Calculated properties

At the optB88-vdW level, Rh2NiAl3 (P4/mmm) shows a mean density of states in a window of roughly ±0.4 eV centred on E$_F$ of 0.407 states/eV per atom.